{"formula": "Cu–Zr glass (71 at.% Cu and 29 at.% Zr)", "xc": "DFT-r2SCAN", "remark": "a learned potential made the glass", "harmonic specific heat at 100 K [J g⁻¹ K⁻¹]": 0.234, "harmonic specific heat at 150 K [J g⁻¹ K⁻¹]": 0.288, "harmonic specific heat at 200 K [J g⁻¹ K⁻¹]": 0.312, "harmonic specific heat at 250 K [J g⁻¹ K⁻¹]": 0.324, "harmonic specific heat at 300 K [J g⁻¹ K⁻¹]": 0.331, "harmonic specific heat at 400 K [J g⁻¹ K⁻¹]": 0.339}
{"formula": "amorphous Ge–Sb–Se–S (20 at.% Ge, 26 at.% Sb, 5 at.% Se and 49 at.% S)", "xc": "r²SCAN+rVV10", "remark": "a learned potential made the glass; this method failed its lab check; its conductivities tend to be low", "κAF at 300 K [W/m-K]": 0.176, "thermal diffusivity α at 300 K [mm²/s]": 0.128}
{"formula": "amorphous SiAlSrOx (Si:Al:Sr = 85:9:6)", "xc": "r²SCAN+rVV10", "remark": "a learned potential made the glass", "harmonic specific heat at 100 K [J g⁻¹ K⁻¹]": 0.256, "harmonic specific heat at 150 K [J g⁻¹ K⁻¹]": 0.399, "harmonic specific heat at 200 K [J g⁻¹ K⁻¹]": 0.518, "harmonic specific heat at 250 K [J g⁻¹ K⁻¹]": 0.619, "harmonic specific heat at 300 K [J g⁻¹ K⁻¹]": 0.703, "harmonic specific heat at 400 K [J g⁻¹ K⁻¹]": 0.831}
{"formula": "amorphous AlHfMgOx (Al:Hf:Mg = 39:37:24)", "xc": "r²SCAN+rVV10", "remark": "a learned potential made the glass", "high-frequency dielectric constant": 3.53, "static dielectric constant κ": 13.9}
{"formula": "amorphous Zr51Hf29Lu12Ti8 oxide", "xc": "r²SCAN+rVV10", "remark": "a learned potential made the glass; this method failed its lab check; its conductivities tend to be low", "AF thermal conductivity at 600 K [W/m-K]": 1.06}
{"formula": "amorphous Ge–As–Te (24 at.% Ge, 12 at.% As and 64 at.% Te)", "xc": "r²SCAN+rVV10", "remark": "a learned potential made the glass", "mass density (ρ) [g/cm^3]": 5.36}
{"formula": "amorphous Ge–Te–Se (48 at.% Ge, 20 at.% Te and 32 at.% Se)", "xc": "r²SCAN+rVV10", "remark": "a learned potential made the glass; this method failed its lab check; its conductivities tend to be low", "AF thermal conductivity at 100 K [W/m-K]": 0.166, "AF thermal conductivity at 150 K [W/m-K]": 0.176, "AF thermal conductivity at 200 K [W/m-K]": 0.180, "AF thermal conductivity at 250 K [W/m-K]": 0.182, "AF thermal conductivity at 400 K [W/m-K]": 0.185, "AF thermal conductivity at 500 K [W/m-K]": 0.185}
{"formula": "amorphous Si0.693C0.307:H (25 at.% H, ρ = 2.187 g/cm³)", "xc": "r²SCAN+rVV10", "remark": "a learned potential made the glass", "harmonic specific heat at 100 K [J g⁻¹ K⁻¹]": 0.247, "harmonic specific heat at 150 K [J g⁻¹ K⁻¹]": 0.427, "harmonic specific heat at 200 K [J g⁻¹ K⁻¹]": 0.587, "harmonic specific heat at 250 K [J g⁻¹ K⁻¹]": 0.720, "harmonic specific heat at 300 K [J g⁻¹ K⁻¹]": 0.827, "harmonic specific heat at 400 K [J g⁻¹ K⁻¹]": 0.980}